Relaxed structures from a DFT study of Cu on Si's site in SiC (F-43m)

They can include metastable forms and reference structures, such as a clean host or a free molecule. Learned potentials proposed many of the starting structures, and made any amorphous part.

A periodic cell (C108CuSi107, charge +1, net moment 2 μB), relaxed in HSE06:
216
Lattice="0 13.0701 0 -13.0701 0 0 0 0 13.0701" pbc="T T T"
Si -4.36 0.002 0.001
Si -6.534 2.18 -0.001
Si -2.2 2.198 0.015
Si -4.364 4.365 0.002
Si -10.89 6.536 -0.001
Si -2.18 6.536 0
Si -13.068 8.71 0.001
Si -8.705 8.706 0.002
Si -10.872 10.87 0.015
Si -6.534 10.89 0
C -11.92 1.149 1.149
C -7.624 1.088 1.087
C -3.273 1.093 1.093
C -9.805 3.265 1.089
C -5.449 3.269 1.089
C -1.097 3.277 1.09
C -11.982 5.446 1.087
C -7.626 5.444 1.089
C -3.27 5.449 1.089
C -9.801 7.621 1.089
C -5.446 7.624 1.09
C -1.089 7.625 1.089
C -11.977 9.797 1.093
C -7.621 9.799 1.089
C -3.269 9.801 1.095
C -9.793 11.973 1.09
C -5.445 11.981 1.089
C -1.153 11.918 1.184
Si -6.534 -0.001 2.179
Si -2.2 0.016 2.198
Si -8.712 2.174 2.174
Si -4.364 2.183 2.183
Si -0.042 2.189 2.188
Si -10.896 4.358 2.174
Si -6.537 4.357 2.178
Si -2.187 4.366 2.183
Si -8.713 6.533 2.178
Si -4.359 6.536 2.18
Si -0.001 6.536 2.179
Si -10.887 8.706 2.183
Si -6.534 8.711 2.18
Si -2.178 8.71 2.182
Si -13.054 10.87 2.198
Si -8.704 10.883 2.183
Si -4.36 10.892 2.182
Si -10.881 13.028 2.188
C -9.805 1.09 3.265
C -5.449 1.09 3.269
C -1.097 1.09 3.276
C -11.98 3.265 3.265
C -7.628 3.266 3.265
C -3.27 3.269 3.269
C -9.805 5.442 3.265
C -5.448 5.445 3.267
C -1.091 5.448 3.268
C -11.98 7.621 3.269
C -7.625 7.622 3.267
C -3.269 7.624 3.268
C -9.801 9.8 3.269
C -5.446 9.801 3.268
C -1.091 9.791 3.279
C -11.98 11.973 3.277
C -7.622 11.979 3.268
C -3.279 11.979 3.279
Si -4.364 0.003 4.364
Si -10.896 2.174 4.358
Si -6.537 2.179 4.356
Si -2.187 2.184 4.366
Si -8.715 4.355 4.355
Si -4.36 4.359 4.358
Si -0.009 4.36 4.36
Si -10.891 6.533 4.356
Si -6.536 6.534 4.357
Si -2.181 6.536 4.359
Si -13.067 8.706 4.364
Si -8.711 8.71 4.358
Si -4.358 8.713 4.358
Si -10.886 10.883 4.366
Si -6.534 10.889 4.359
Si -2.18 10.89 4.361
Si -8.71 13.061 4.36
Si -0.001 13.069 4.362
C -11.982 1.088 5.445
C -7.626 1.089 5.443
C -3.271 1.09 5.449
C -9.805 3.266 5.442
C -5.448 3.267 5.445
C -1.091 3.268 5.447
C -11.981 5.444 5.443
C -7.626 5.444 5.444
C -3.269 5.446 5.446
C -9.803 7.622 5.445
C -5.447 7.623 5.445
C -1.09 7.622 5.448
C -11.98 9.8 5.449
C -7.624 9.801 5.446
C -3.268 9.802 5.447
C -9.802 11.979 5.447
C -5.448 11.98 5.448
C -1.09 11.98 5.446
Si -10.89 -0.001 6.535
Si -6.535 -0.001 6.534
Si -2.18 0.001 6.536
Si -8.713 2.179 6.532
Si -4.359 2.181 6.536
Si -0.001 2.18 6.535
Si -10.891 4.357 6.532
Si -6.536 4.357 6.534
Si -2.181 4.36 6.536
Si -8.713 6.534 6.534
Si -4.358 6.536 6.535
Si -0.001 6.535 6.534
Si -10.89 8.711 6.536
Si -6.535 8.712 6.535
Si -2.18 8.712 6.536
Si -8.71 10.889 6.536
Si -4.358 10.89 6.536
Si 0.001 10.89 6.536
C -9.801 1.09 7.621
C -5.446 1.09 7.623
C -1.089 1.09 7.624
C -11.98 3.269 7.621
C -7.625 3.267 7.621
C -3.269 3.269 7.623
C -9.803 5.445 7.621
C -5.447 5.446 7.623
C -1.09 5.449 7.622
C -11.98 7.624 7.623
C -7.624 7.623 7.623
C -3.268 7.625 7.624
C -9.801 9.801 7.623
C -5.445 9.802 7.624
C -1.089 9.803 7.624
C -11.98 11.981 7.624
C -7.621 11.98 7.622
C -3.267 11.981 7.624
Si -13.068 0.002 8.709
Si -8.705 0.003 8.705
Si -10.887 2.183 8.705
Si -6.534 2.181 8.71
Si -2.178 2.182 8.709
Si -13.067 4.365 8.705
Si -8.711 4.359 8.709
Si -4.357 4.359 8.712
Si -10.89 6.536 8.71
Si -6.535 6.536 8.711
Si -2.18 6.536 8.712
Si -8.711 8.713 8.712
Si -4.357 8.713 8.712
Si -0.003 8.71 8.71
Si -10.888 10.892 8.709
Si -6.534 10.89 8.712
Si -2.181 10.889 8.709
Si -4.36 13.067 8.71
C -11.977 1.093 9.797
C -7.621 1.09 9.799
C -3.269 1.095 9.8
C -9.801 3.269 9.799
C -5.446 3.269 9.8
C -1.091 3.28 9.791
C -11.98 5.449 9.799
C -7.624 5.446 9.8
C -3.268 5.448 9.801
C -9.801 7.624 9.8
C -5.445 7.625 9.802
C -1.089 7.625 9.802
C -11.975 9.801 9.8
C -7.622 9.802 9.801
C -3.267 9.803 9.803
C -9.79 11.979 9.791
C -5.445 11.981 9.802
C -1.088 11.982 9.801
Si -10.871 0.016 10.87
Si -6.534 0.001 10.89
Si -13.054 2.198 10.87
Si -8.704 2.184 10.882
Si -4.36 2.182 10.892
Si -10.886 4.366 10.882
Si -6.534 4.36 10.888
Si -2.18 4.361 10.89
Si -8.71 6.536 10.889
Si -4.358 6.536 10.89
Si 0.001 6.536 10.89
Si -10.888 8.71 10.892
Si -6.534 8.712 10.89
Si -2.181 8.71 10.889
Si -8.709 10.89 10.89
Si -4.36 10.889 10.889
Si -0.015 10.883 10.883
Si -2.187 13.055 10.883
C -1.153 1.185 11.917
C -11.885 11.918 11.917
C -9.793 1.09 11.973
C -5.445 1.09 11.981
C -11.98 3.277 11.973
C -7.622 3.268 11.978
C -3.279 3.28 11.979
C -9.802 5.448 11.978
C -5.448 5.449 11.979
C -1.09 5.447 11.98
C -11.98 7.625 11.981
C -7.621 7.622 11.979
C -3.267 7.625 11.98
C -9.79 9.791 11.979
C -5.445 9.803 11.98
C -1.088 9.802 11.981
C -7.623 11.98 11.98
C -3.268 11.982 11.981
Si -10.881 2.189 13.027
Cu -0.022 13.048 13.047
Si -8.71 4.36 13.06
Si -0.001 4.363 13.068
Si -6.535 6.535 13.068
Si -4.36 8.71 13.067
Si -2.187 10.883 13.054
Si -8.707 13.069 13.068

A periodic cell (C108CuSi107, charge -1, net moment 2 μB), relaxed in HSE06:
216
Lattice="0 13.0701 0 -13.0701 0 0 0 0 13.0701" pbc="T T T"
Si -4.354 0.003 0
Si -6.536 2.179 0
Si -0.003 4.354 0
Si -10.891 6.534 0
Si -6.535 6.535 -0.001
Si -2.179 6.536 0
Si -13.067 8.716 0
Si -6.535 10.891 0
Si -8.717 13.067 0
C -7.624 1.089 1.089
C -3.277 1.098 1.09
C -9.796 3.275 1.087
C -5.451 3.272 1.091
C -1.099 3.277 1.09
C -11.981 5.446 1.089
C -7.623 5.447 1.09
C -3.272 5.451 1.091
C -9.798 7.619 1.091
C -5.448 7.623 1.09
C -1.089 7.624 1.089
C -11.972 9.794 1.089
C -7.62 9.798 1.091
C -3.275 9.795 1.087
C -9.794 11.972 1.089
C -5.446 11.981 1.089
C -11.917 1.156 1.155
C -1.156 11.916 1.155
Si -6.535 0 2.178
Si -2.18 0.008 2.169
Si -8.716 2.176 2.177
Si -4.359 2.18 2.177
Si -0.008 2.18 2.169
Si -10.894 4.354 2.177
Si -6.537 4.357 2.179
Si -2.18 4.359 2.177
Si -8.713 6.533 2.179
Si -4.357 6.537 2.179
Si 0 6.535 2.178
Si -10.89 8.711 2.177
Si -6.533 8.713 2.179
Si -2.177 8.716 2.177
Si -13.063 10.891 2.168
Si -8.711 10.89 2.177
Si -4.354 10.893 2.177
Si -10.891 13.062 2.168
C -9.796 1.086 3.273
C -5.449 1.091 3.27
C -1.093 1.092 3.266
C -11.985 3.275 3.274
C -7.626 3.268 3.268
C -3.27 3.27 3.269
C -9.802 5.444 3.268
C -5.447 5.447 3.268
C -1.091 5.449 3.27
C -11.979 7.621 3.27
C -7.623 7.623 3.268
C -3.268 7.625 3.268
C -9.8 9.8 3.268
C -5.445 9.802 3.268
C -1.086 9.795 3.273
C -11.978 11.978 3.266
C -7.622 11.979 3.27
C -3.275 11.985 3.274
Si 0 0 4.348
Si -8.712 -0.001 4.358
Si -4.359 0.001 4.359
Si -10.894 2.176 4.352
Si -6.538 2.178 4.357
Si -2.178 2.178 4.355
Si -8.715 4.355 4.357
Si -4.358 4.357 4.357
Si -0.001 4.358 4.359
Si -10.892 6.533 4.357
Si -6.535 6.535 4.357
Si -2.179 6.537 4.357
Si -8.713 8.713 4.356
Si -4.355 8.715 4.357
Si 0.001 8.712 4.358
Si -10.892 10.892 4.354
Si -6.533 10.892 4.357
Si -2.176 10.894 4.352
C -11.982 1.088 5.444
C -7.624 1.089 5.448
C -3.268 1.09 5.447
C -9.804 3.266 5.445
C -5.448 3.268 5.446
C -1.091 3.268 5.447
C -11.981 5.446 5.448
C -7.625 5.445 5.445
C -3.269 5.447 5.446
C -9.802 7.623 5.445
C -5.445 7.625 5.445
C -1.089 7.624 5.448
C -11.98 9.802 5.447
C -7.623 9.801 5.445
C -3.266 9.804 5.445
C -9.802 11.979 5.447
C -5.446 11.981 5.448
C -1.088 11.982 5.444
Si -10.894 -0.001 6.536
Si -6.535 0 6.534
Si -2.176 0.001 6.536
Si -8.717 2.177 6.536
Si -4.357 2.179 6.535
Si -0.001 2.176 6.536
Si -10.893 4.353 6.536
Si -6.536 4.356 6.535
Si -2.179 4.357 6.535
Si -8.714 6.534 6.535
Si -4.356 6.536 6.535
Si 0 6.535 6.534
Si -10.891 8.713 6.534
Si -6.534 8.714 6.535
Si -2.177 8.716 6.536
Si -8.713 10.891 6.534
Si -4.354 10.893 6.536
Si 0.001 10.894 6.536
C -9.804 1.089 7.625
C -5.45 1.09 7.62
C -1.089 1.089 7.627
C -11.981 3.266 7.625
C -7.626 3.267 7.623
C -3.27 3.27 7.622
C -9.803 5.444 7.622
C -5.447 5.447 7.622
C -1.09 5.449 7.62
C -11.98 7.62 7.619
C -7.623 7.623 7.622
C -3.268 7.626 7.623
C -9.8 9.8 7.621
C -5.444 9.802 7.622
C -1.089 9.804 7.625
C -11.981 11.981 7.627
C -7.62 11.98 7.619
C -3.266 11.981 7.625
Si -4.359 0.003 8.711
Si 0 0 8.726
Si -10.898 2.171 8.723
Si -6.536 2.178 8.712
Si -2.18 2.18 8.716
Si -8.716 4.354 8.713
Si -4.358 4.357 8.712
Si -0.003 4.359 8.711
Si -10.892 6.534 8.712
Si -6.535 6.535 8.712
Si -2.179 6.536 8.712
Si -13.067 8.71 8.71
Si -8.713 8.712 8.712
Si -4.355 8.715 8.713
Si -10.89 10.889 8.716
Si -6.534 10.891 8.712
Si -2.172 10.898 8.723
Si -8.711 13.067 8.71
C -11.983 1.086 9.815
C -7.623 1.089 9.8
C -3.281 1.091 9.791
C -9.803 3.267 9.803
C -5.45 3.27 9.799
C -1.091 3.281 9.791
C -11.981 5.447 9.8
C -7.625 5.445 9.8
C -3.27 5.45 9.799
C -9.8 7.62 9.798
C -5.445 7.625 9.8
C -1.09 7.623 9.8
C -11.979 9.788 9.79
C -7.62 9.799 9.798
C -3.267 9.803 9.803
C -9.788 11.979 9.79
C -5.447 11.98 9.8
C -1.086 11.983 9.815
Si -6.535 0 10.891
Si -2.176 0.02 10.906
Si -8.716 2.174 10.892
Si -4.357 2.184 10.892
Si -0.02 2.176 10.906
Si -10.895 4.355 10.892
Si -6.536 4.358 10.89
Si -2.184 4.357 10.892
Si -8.712 6.534 10.89
Si -4.358 6.536 10.89
Si 0 6.535 10.891
Si -10.886 8.713 10.891
Si -6.534 8.712 10.89
Si -2.175 8.715 10.892
Si -13.048 10.894 10.905
Si -8.713 10.885 10.891
Si -4.355 10.895 10.892
Si -10.894 13.048 10.905
C -1.186 1.185 11.936
C -11.883 11.883 11.932
C -9.799 1.087 11.979
C -5.447 1.091 11.98
C -11.982 3.272 11.979
C -7.624 3.268 11.979
C -3.295 3.295 11.983
C -9.802 5.446 11.979
C -1.091 5.447 11.98
C -5.453 5.453 11.979
C -11.979 7.623 11.98
C -7.617 7.617 11.979
C -3.269 7.624 11.979
C -9.775 9.774 11.983
C -5.446 9.801 11.979
C -1.088 9.799 11.979
C -7.623 11.979 11.979
C -3.272 11.982 11.979
Cu -13.068 13.068 13
Si -10.894 2.176 13.063
Si -2.194 2.193 13.059
Si -8.712 4.359 13.069
Si -4.368 4.367 13.069
Si -8.702 8.702 13.068
Si -4.359 8.711 13.069
Si -10.877 10.877 13.056
Si -2.177 10.893 13.063

A periodic cell (C108CuSi107, charge -2, net moment 1 μB), relaxed in HSE06:
216
Lattice="0 13.0701 0 -13.0701 0 0 0 0 13.0701" pbc="T T T"
Si -8.734 0 -0.001
Si -4.337 0 -0.001
Cu 0 0 -0.001
Si -10.921 2.17 0.021
Si -6.535 2.174 -0.001
Si -8.712 4.357 0.003
Si 0 4.35 -0.001
Si -10.892 6.535 -0.001
Si -6.535 6.535 -0.001
Si -2.179 6.535 -0.001
Si -4.358 8.713 0.003
Si 0 8.719 -0.001
Si -6.535 10.896 -0.001
Si -2.15 10.9 0.021
C -7.628 1.088 1.087
C -3.252 1.087 1.087
C -9.792 3.281 1.087
C -5.445 3.265 1.089
C -1.089 3.276 1.093
C -11.98 5.447 1.09
C -7.62 5.448 1.089
C -3.271 5.448 1.09
C -9.799 7.622 1.09
C -5.451 7.622 1.089
C -1.091 7.622 1.09
C -11.981 9.793 1.093
C -7.626 9.804 1.089
C -3.279 9.788 1.087
C -9.819 11.982 1.087
C -5.442 11.982 1.087
C -11.931 1.184 1.183
C -1.139 11.886 1.183
Si -10.921 0.021 2.169
Si -6.535 0 2.174
Si -13.057 2.181 2.181
Si -8.721 2.177 2.177
Si -4.343 2.17 2.17
Si -10.893 4.353 2.181
Si -6.534 4.353 2.176
Si -2.175 4.354 2.174
Si -8.713 6.534 2.177
Si -4.358 6.536 2.177
Si 0 6.535 2.178
Si -10.896 8.716 2.174
Si -6.537 8.716 2.176
Si -2.177 8.717 2.181
Si -8.727 10.9 2.17
Si -4.349 10.892 2.177
Si -0.014 10.888 2.181
Si -2.15 13.049 2.169
C -9.792 1.087 3.281
C -5.445 1.089 3.265
C -1.089 1.093 3.276
C -11.985 3.293 3.293
C -7.623 3.268 3.267
C -3.268 3.268 3.268
C -9.799 5.448 3.269
C -5.447 5.445 3.267
C -1.092 5.449 3.271
C -11.979 7.62 3.271
C -7.624 7.624 3.267
C -3.272 7.622 3.269
C -9.803 9.802 3.268
C -5.448 9.802 3.267
C -1.085 9.776 3.293
C -11.981 11.976 3.276
C -7.626 11.98 3.265
C -3.279 11.982 3.281
Si 0 0 4.35
Si -8.713 0.003 4.357
Si -10.893 2.181 4.352
Si -6.534 2.177 4.353
Si -2.175 2.174 4.353
Si -8.713 4.355 4.355
Si -4.356 4.354 4.354
Si 0.001 4.365 4.364
Si -10.891 6.534 4.357
Si -6.535 6.535 4.355
Si -2.18 6.535 4.357
Si -8.715 8.715 4.354
Si -4.358 8.714 4.355
Si -0.002 8.705 4.364
Si -10.896 10.896 4.353
Si -6.537 10.893 4.353
Si -2.177 10.888 4.352
Si -4.358 13.067 4.357
C -11.98 1.09 5.447
C -7.62 1.089 5.448
C -3.271 1.09 5.448
C -9.799 3.269 5.447
C -5.447 3.268 5.445
C -1.092 3.271 5.449
C -7.623 5.446 5.446
C -3.271 5.446 5.445
C -9.8 7.624 5.445
C -5.447 7.624 5.446
C -11.979 9.799 5.449
C -7.624 9.802 5.445
C -3.272 9.8 5.447
C -9.799 11.979 5.448
C -5.451 11.98 5.448
C -1.091 11.979 5.447
C -11.98 5.452 5.452
C -1.091 7.617 5.452
Si -10.892 0 6.534
Si -6.535 0 6.535
Si -2.179 0 6.535
Si -8.713 2.177 6.534
Si -4.358 2.177 6.535
Si 0 2.178 6.534
Si -10.891 4.357 6.534
Si -6.535 4.355 6.535
Si -2.18 4.357 6.535
Si -8.713 6.535 6.535
Si -4.358 6.535 6.535
Si 0 6.535 6.535
Si -10.891 8.713 6.535
Si -6.535 8.714 6.534
Si -2.18 8.713 6.534
Si -8.713 10.892 6.535
Si -4.358 10.892 6.534
Si 0 10.891 6.535
C -9.799 1.09 7.621
C -5.451 1.089 7.621
C -1.091 1.09 7.622
C -11.979 3.271 7.62
C -7.624 3.268 7.624
C -3.272 3.269 7.622
C -9.8 5.446 7.624
C -5.447 5.446 7.623
C -1.091 5.452 7.617
C -11.98 7.617 7.617
C -7.623 7.624 7.623
C -3.271 7.624 7.624
C -9.799 9.8 7.622
C -5.447 9.802 7.624
C -1.092 9.799 7.62
C -11.98 11.979 7.622
C -7.62 11.981 7.621
C -3.271 11.979 7.621
Si -4.358 0.003 8.712
Si 0 0 8.719
Si -10.896 2.174 8.716
Si -6.537 2.177 8.716
Si -2.177 2.181 8.717
Si -8.715 4.354 8.715
Si -4.358 4.355 8.714
Si -0.002 4.365 8.705
Si -10.891 6.535 8.712
Si -6.535 6.535 8.714
Si -2.18 6.534 8.712
Si -8.713 8.714 8.714
Si -4.356 8.715 8.715
Si 0.001 8.705 8.705
Si -10.893 10.888 8.717
Si -6.534 10.893 8.716
Si -2.175 10.896 8.716
Si -8.713 13.067 8.712
C -11.981 1.093 9.793
C -7.626 1.089 9.804
C -3.279 1.087 9.788
C -9.803 3.268 9.801
C -5.448 3.268 9.802
C -1.085 3.293 9.776
C -11.979 5.449 9.798
C -7.624 5.445 9.802
C -3.272 5.448 9.8
C -9.799 7.622 9.8
C -5.447 7.624 9.802
C -1.092 7.62 9.798
C -11.985 9.776 9.776
C -7.623 9.802 9.802
C -3.268 9.802 9.801
C -9.792 11.982 9.788
C -5.445 11.98 9.804
C -1.089 11.976 9.793
Si -6.535 0 10.895
Si -2.15 0.021 10.9
Si -8.727 2.17 10.899
Si -4.349 2.177 10.892
Si -0.013 2.181 10.888
Si -10.896 4.354 10.895
Si -6.537 4.353 10.893
Si -2.177 4.353 10.888
Si -8.713 6.536 10.892
Si -4.358 6.534 10.892
Si 0 6.535 10.891
Si -10.893 8.717 10.888
Si -6.534 8.716 10.893
Si -2.175 8.716 10.895
Si -13.057 10.888 10.888
Si -8.721 10.892 10.892
Si -4.343 10.9 10.899
Si -10.921 13.049 10.9
C -1.139 1.183 11.886
C -11.931 11.886 11.886
C -9.819 1.087 11.982
C -5.442 1.088 11.982
C -11.981 3.276 11.976
C -7.626 3.265 11.98
C -3.279 3.281 11.982
C -9.799 5.448 11.979
C -5.451 5.448 11.98
C -1.091 5.447 11.979
C -11.98 7.622 11.979
C -7.62 7.622 11.98
C -3.271 7.622 11.979
C -9.792 9.788 11.982
C -5.445 9.804 11.98
C -1.089 9.793 11.976
C -7.628 11.982 11.982
C -3.252 11.982 11.982
Si -2.15 2.17 13.049
Si -10.921 10.9 13.048
Si -4.358 4.357 13.066
Si -8.713 8.713 13.066
